Q: What does r2SCAN on r2SCAN+rVV10 geometries give for a B atom (bonded to 3 Cl, and to O of the surface) of intact adsorbed BCl3 on OH-terminated amorphous SiO2 (4.1 OH nm⁻²) (adsorbed at an areal density of 0.69/nm²) (remark: one small patch, and a learned potential made the glass; the surface is metastable, as it has a lower form)?
A: The ground-state partial charge on B from Bader analysis is 2.13 e, the Bader charge of B with the core hole (hole charge included) is 0.90 e and the Bader electrons gained by the adsorbate upon core-hole creation (overestimates the charge transfer) is 0.36.

Q: What does ωB97M-V//ωB97X-D3(BJ) give for the gas-phase dissociation AlMeCl⁺ → AlMe⁺ + Cl (remark: not checked against measurements)?
A: The energy of dissociation at 0 K is 4.42 eV.

Task: estimate the HISS result for a B interstitial defect (B_{i}) in monoclinic hafnium oxide (P21/c, no. 14) (total spin moment of 0 μB in the +3 charge state and 1 μB in the +2 charge state, with a metastable structure in the +2 charge state) (remark: one charge is never the lowest (negative U); such values missed their lab check).
Answer: relaxation energy in charge state +3, from the equilibrium geometry of charge state +2 1.25 eV, mean number of phonons emitted (Huang–Rhys factor) on relaxing in charge state +3 from the charge +2 geometry 36, effective phonon energy at charge +3, +3/+2 configuration coordinate 29 meV and effective phonon energy at charge +2, +3/+2 configuration coordinate 27 meV

Task: estimate the r2SCAN+rVV10 result for lutetium-doped wurtzite Al0.67Sc0.33N (2.08% of cation sites) (0 GPa, Al31Sc16LuN48 quasirandom supercell, single configuration).
Answer: effective coordination number of Al 4.0, d_mean(Al), bond length 1.909 Å, effective coordination number of Sc 4.0, d_mean(Sc), bond length 2.075 Å, effective coordination number of Lu 4.0 and d_mean(Lu), bond length 2.138 Å